- HfS5Se3Sn3 [Pm], freestanding sheet, 2 ML: optB88-vdW ionization energy 6.28 eV
- Mg2GeO4 (magnesium orthogermanate) [Pbam], (0 1 0) slab, 18.0 Å slab: TASK E_vac − E_CBM 1.20 eV
- GaLaSe2 [Pm]: PET-MAD-S 1.6+D3(BJ) (machine-learned potential) bulk modulus B0 60 GPa
- Bi2SbScSe6, substitutional P on the Se site (P_Se) (site 2 of 6) in a sheet, 1 of 24 replaced: r2SCAN (remark: doubtful) total magnetization of the cell 0.498 Bohr magnetons, maximum local spin moment 0.069 Bohr magnetons
- Bi6Ca8Sr [R-3]: PET-OMAD-S (machine-learned potential) Hill shear modulus 13.41 GPa, VRH Young's modulus 34.71 GPa, second-order elastic constant C11 59.08 GPa, second-order elastic constant C12 21.71 GPa, second-order elastic constant C13 26.31 GPa, second-order elastic constant C33 24.29 GPa
- Al7CoCu2Rh [C2]: r2SCAN E_form -0.40 eV per atom
- CdCu2S4Si [Pmn21], substitutional Mn on the Si site (Mn_Si), 1 of 4 replaced: optPBE-vdW total magnetization of the cell 2.999 Bohr magnetons, maximum local spin moment 3.283 Bohr magnetons
- Au2In [Cmc21], (1 0 0) slab, 8.8 Å slab: HSE06 (remark: doubtful: it includes the strain energy of another functional's geometry) surface energy γ 0.62 J/m²
- Au4In2LaSc [R-3m], substitutional Ag on the Au site (Ag_Au) (14-fold site), 1 of 16 replaced: HISS DOS within ~0.4 eV of EF 0.354 states/eV per atom
- GeLaRh [C2/m], (1 1 0) slab, 8.2 Å slab: HSE06 theoretical energy band gap 0.00 eV
- C7HfNb2Ta4 [C2/m], neutral N in an interstitial position (N_i), relative to the pure elements, supercell of 28 atoms: r2SCAN formation enthalpy 3.68 eV
- Si3TaTi2 [P2/m]: r2SCAN DOS within ~0.4 eV of EF 0.529 states/eV per atom